Simulation summary

Formula & Case & Theory & Remark & Result \\
\hline
isolated system of one neutral palladium atom and one neutral hafnium atom & lowest-energy electronic solution found, vs. two non-interacting atoms & scalar-relativistic LDA & not checked against measurements & E$_{int}$ at R = 0.8 Å 632.0 eV; E$_{int}$ at R = 0.9 Å 370.2 eV; E$_{int}$ at R = 1 Å 220.9 eV \\
isolated system of one neutral xenon atom and one neutral hafnium atom & lowest-energy electronic solution found, vs. two non-interacting atoms & scalar-relativistic ωB97M-V & not checked against measurements & E$_{int}$ at R = 0.4 Å 8380.0 eV; E$_{int}$ at R = 0.45 Å 5776.7 eV; E$_{int}$ at R = 0.5 Å 4116.6 eV; E$_{int}$ at R = 0.6 Å 2247.3 eV; E$_{int}$ at R = 0.7 Å 1284.6 eV; E$_{int}$ at R = 0.8 Å 763.0 eV \\
isolated system of one neutral silver atom and one neutral thallium atom & lowest-energy electronic solution found, vs. two non-interacting atoms & scalar-relativistic ωB97M-V & not checked against measurements; lacks spin-orbit coupling, which matters here & E$_{int}$ at R = 2 Å 2.885 eV; E$_{int}$ at R = 2.2 Å 0.009 eV; E$_{int}$ at R = 2.4 Å -1.188 eV \\
an isolated pair of neutral Xe atoms & lowest electronic state found, relative to the separate atoms & scalar-relativistic r2SCAN & this method missed its lab check on noble gases' repulsion below 80 eV & E$_{int}$ at R = 3.75 Å 0.071 eV; E$_{int}$ at R = 4 Å 0.019 eV \\
isolated system of one neutral fluorine atom and one neutral magnesium atom & lowest-energy electronic solution found, vs. two non-interacting atoms & scalar-relativistic CCSD(T) & not checked against measurements & E$_{int}$ at R = 0.9 Å 46.43 eV; E$_{int}$ at R = 1 Å 26.46 eV; E$_{int}$ at R = 1.1 Å 13.35 eV; E$_{int}$ at R = 1.2 Å 5.408 eV; E$_{int}$ at R = 1.3 Å 0.718 eV; E$_{int}$ at R = 1.4 Å -1.976 eV \\
isolated system of one neutral carbon atom and one neutral copper atom & lowest-energy electronic solution found, vs. two non-interacting atoms & scalar-relativistic CCSD(T) & not checked against measurements & E$_{int}$ at R = 0.4 Å 704.1 eV; E$_{int}$ at R = 0.45 Å 508.8 eV; E$_{int}$ at R = 0.5 Å 363.2 eV; E$_{int}$ at R = 0.6 Å 187.6 eV; E$_{int}$ at R = 0.7 Å 102.0 eV; E$_{int}$ at R = 0.8 Å 58.27 eV \\
an isolated pair of neutral He and La atoms & lowest electronic state found, relative to the separate atoms & scalar-relativistic PBE0 & not checked against measurements & E$_{int}$ at R = 0.8 Å 65.36 eV; E$_{int}$ at R = 0.9 Å 42.83 eV; E$_{int}$ at R = 1 Å 28.93 eV; E$_{int}$ at R = 1.1 Å 19.98 eV; E$_{int}$ at R = 1.2 Å 13.92 eV; E$_{int}$ at R = 1.3 Å 9.696 eV \\
isolated system of one neutral titanium atom and one neutral antimony atom & lowest-energy electronic solution found, vs. two non-interacting atoms & scalar-relativistic PBE0 & not checked against measurements & E$_{int}$ at R = 2 Å 0.712 eV; E$_{int}$ at R = 2.2 Å -1.121 eV; E$_{int}$ at R = 2.4 Å -1.775 eV \\
isolated system of one neutral xenon atom and one neutral platinum atom & lowest-energy electronic solution found, vs. two non-interacting atoms & scalar-relativistic Hartree-Fock & not checked against measurements & E$_{int}$ at R = 0.4 Å 8915.0 eV; E$_{int}$ at R = 0.45 Å 6225.4 eV; E$_{int}$ at R = 0.5 Å 4507.3 eV; E$_{int}$ at R = 0.6 Å 2528.9 eV; E$_{int}$ at R = 0.7 Å 1470.5 eV; E$_{int}$ at R = 0.8 Å 884.6 eV \\
isolated system of one neutral nitrogen atom and one neutral cadmium atom & lowest-energy electronic solution found, vs. two non-interacting atoms & scalar-relativistic CCSD(T) & not checked against measurements & E$_{int}$ at R = 1.6 Å 3.304 eV; E$_{int}$ at R = 1.8 Å 1.450 eV; E$_{int}$ at R = 2 Å 0.482 eV; E$_{int}$ at R = 2.2 Å 0.187 eV \\
isolated system of one neutral oxygen atom and one neutral fluorine atom & lowest-energy electronic solution found, vs. two non-interacting atoms & scalar-relativistic PBE0 & not checked against measurements & E$_{int}$ at R = 0.07 Å 9409.9 eV; E$_{int}$ at R = 0.1 Å 5602.9 eV; E$_{int}$ at R = 0.125 Å 3926.4 eV; E$_{int}$ at R = 0.15 Å 2879.4 eV; E$_{int}$ at R = 0.2 Å 1714.8 eV; E$_{int}$ at R = 0.25 Å 1125.9 eV \\
an isolated pair of neutral Fe and Ru atoms & lowest electronic state found, relative to the separate atoms & scalar-relativistic ωB97M-V & not checked against measurements & E$_{int}$ at R = 0.25 Å 11573.0 eV; E$_{int}$ at R = 0.3 Å 7444.8 eV; E$_{int}$ at R = 0.35 Å 4991.1 eV; E$_{int}$ at R = 0.4 Å 3473.6 eV; E$_{int}$ at R = 0.45 Å 2478.2 eV; E$_{int}$ at R = 0.5 Å 1815.9 eV \\